With B2GP-PLYP-D3(BJ)//ωB97X-D3(BJ), we obtain for gaseous SnMe2(tBu) (name: (tert-butyl)dimethyltin) (remark: not checked against measurements) a vertical ionization energy of 6.93 eV, an adiabatic ionization energy of 6.14 eV, a vertical electron affinity of 1.04 eV, an adiabatic electron affinity of 1.67 eV and an anion vertical detachment energy of 2.04 eV. With r²SCAN-D4//ωB97X-D3(BJ), we obtain for gaseous NSi2H6 (name: disilylaminyl radical) (remark: not checked against measurements) a vertical ionization energy of 9.48 eV, an adiabatic ionization energy (the cation is rearranged) of 6.02 eV, a vertical electron affinity of 2.31 eV and an anion vertical detachment energy of 3.23 eV.